[HSE12s+SOC] CH4N2Se (P21212, No. 18): calculated energy band gap = 3.72 eV
[PBE0] defect chalcopyrite cobalt thiogallate, magnetic ordering: UUD: largest single-site spin moment (m_max) = 2.475 μB
[PET-MAD-S 1.6+D3(BJ) (machine-learned potential)] C4Si (R3m, No. 160), ε_[0001] = +1.2%, uniaxial: volume per atom = 7.5 Å³ per atom
[DFT-HSE06] magnesium dicarbide (P42/mnm, No. 136), biaxially strained by +1.5% in the (110) plane: calculated lowest direct band-gap energy E_dir = 4.105 eV, E_strained − E_unstrained = 3.267 meV/atom, ⟨σ∥⟩ (tension positive) = 2.761 GPa
[DFT-r2SCAN] Al7As3P4 (R3m, No. 160): enthalpy of formation = -0.69 eV atom⁻¹
[DFT-HSE06] InGaAsSb (P4/mmm), at 1.5 GPa: volume per atom = 23.0 Å³ per atom
[B3LYP] BaSrSc4O8 (F-43m, No. 216): calculated lowest direct band-gap energy E_dir = 5.780 eV
[PBEsol+SOC] NpCuPO (P4/nmm, No. 129), uniaxial strain ∥ [001]: +2.4%, transverse dimensions constant: magnetic moment per atom = 0.67 μB/atom
[SG4] AgLi2IrH6 (P-3m1): direction-averaged hole mass mh (harmonic mean) = 0.607 m_e, Voigt–Reuss–Hill shear modulus = 15.00 GPa, aggregate Young's modulus Y (VRH) = 39.57 GPa, elastic constant C11 = 65.04 GPa, elastic constant C12 = 12.64 GPa
[DFT-PBEsol] RbKMnF6 (F-43m), spins tetrahedral: magnetic moment per atom = 0.00 μB/atom
[PET-OMAD-S (machine-learned potential)] Pb2AlTaO6 (P4/mmm, No. 123), 33% unlike-species pairs, P4/mmm ordering: configurational energy (Fm-3m ordering taken as zero) = 12.39 meV/atom
[rVV10] C7H8O2Te (P-1), +0.75% uniaxial strain along [010]: E_strained − E_unstrained = 0.050 meV/atom, applied uniaxial stress (σ > 0 for tension) = 0.159 GPa